Simulation summary

HSE06 ΔSCF on r²SCAN+rVV10 geometries predicts that an N atom (bonded to N and O) of intact adsorbed N2O on bare, unpassivated (-111) surface of the monoclinic polymorph of HfO₂ (coverage 0.76 × 10¹⁴ cm⁻²) (remark: its lab check passed, but had no case like this; less sure, as electrons probably drifted into a level that the hole pulls down) has a N 1s core-electron binding energy (CEBE) from the adsorbate-free substrate's vacuum level on a scale anchored to one measured line of 411.64 eV.
harmonic transition-state theory on optB88-vdW//rev-vdW-DF2 gives the dissociation of adsorbed AlCl into adsorbed Al and adsorbed Cl on Al/Ni-terminated NiAl(110) (remark: the same calculation in rev-vdW-DF2 missed its lab check on barriers; the saddle has no imaginary mode on a rigid slab) a log10 kf(200 °C) in s⁻¹ of 0.4, a log10 kf(300 °C) in s⁻¹ of 2.5, a log10 kf(400 °C) in s⁻¹ of 4.0, a log10 kb (s⁻¹ per site, unit coverages) at 300 °C of 12.2 and a common logarithm of the reaction probability per molecule striking the surface from the gas at 300 °C of 0.0.